First-principles data

With vdW-DF2, we obtain for the (11-20) facet of Ga3BN3P [P3m1, #156] (7.9 Å thick layer) a conduction band minimum below the vacuum level of 4.57 eV.
Calculations on the V_{Zn}^0 defect (site 1 of 2) in Cd3Zn2SSe4 [Cm, #8] (supercell size: 30 atoms) with DD-PBE0 (remark: doubtful: the moment doesn't fit the electron count, so bands are partly filled on this k-mesh) yield a calculated maximum gap around the Fermi energy of 1.024 eV, a calculated occupied-unoccupied gap of 0.000 eV, a total spin moment ms of the cell of 1 Bohr magnetons and a largest on-site spin moment of 0.125 Bohr magnetons.
Calculations on the W_{In} defect (6-fold site) in In3S4 [I41/amd, #141] (1 of 12 replaced) with N12 (remark: doubtful: it includes the strain energy of another functional's geometry) yield a substitutional energy of 0.33 eV.
With MS-PBEl, we obtain for the S_{N} defect (next to 5 Hf and 1 Ti) in Hf2TiN3 [P21/m, #11] (1 of 12 replaced) (remark: doubtful: it includes the strain energy of another functional's geometry) a substitutional energy of 2.95 eV.
Calculations on the (100) facet of HfZrNb2Si2 [I4mm, #107] (3.8 Å thick layer) with GGA-PBEsol yield an electronic DOS in a window of about ±0.2 eV centered on the Fermi energy of 1.428 states/eV per atom.
With LDA, we obtain for the (110) facet of Zr3Co2Ga4 [C2/m, #12] (14.9 Å thick layer) an electron work function of 4.23 eV.
With r2SCAN+SOC, we obtain for Y2Ga3Al3 [R-3m, #166] an electronic DOS in a window of about ±0.4 eV centered on the Fermi energy of 0.331 states/eV per atom.
With r2SCAN+D3(BJ), we obtain for SrMgAgSn2 [I-4m2, #119] a volume per atom of 26.0 A^3/atom.
Calculations on Sb4Te3SeBr4 [P3m1] with optB86b-vdW yield a volume per atom of 32.2 A^3/atom.
Calculations on the Sb_{Ir}^0 defect in LaIrSbO [P4/nmm, #129] (32-atom simulation cell, with respect to the elemental phases) with r2SCAN+SOC yield a defect formation energy of 2.22 eV.
Calculations on the Cl_{Te} defect in IST [C2/m, #12] (1 of 10 replaced) with GGA-PBEsol yield an electronic DOS in a window of about ±0.4 eV centered on the Fermi energy of 0.332 states/eV per atom.
Calculations on the B_{Al} defect (site 1 of 2) in In3AlN4 [Pm, #6] (1 of 4 replaced) with DSH yield a calculated maximum gap around the Fermi energy of 1.407 eV and a calculated occupied-unoccupied gap of 1.407 eV.
With r2SCAN+rVV10, we obtain for the Rh_{Sn}^0 defect in Sc5Rh4Sn [P4/mmm, #123] (supercell size: 40 atoms) an electronic DOS in a window of about ±0.4 eV centered on the Fermi energy of 0.401 states/eV per atom.
Calculations on a (100) thin film of MgRh2Zn2 (film thickness ~14 Å, plane indexed on the ordered lattice) with HSE12s yield an electron work function of 4.11 eV.
With r²SCAN, we obtain for the (10-10) facet of Sc4Rh2AuCu [R-3m, #166] (6.6 Å thick layer) an electronic DOS in a window of about ±0.2 eV centered on the Fermi energy of 0.692 states/eV per atom.
Calculations on a two-dimensional crystal of In5Ga3Te4Se4 [Cm, #8] (2-layer slab) with rVV10 (remark: doubtful) yield a conduction band minimum below the vacuum level of 4.64 eV.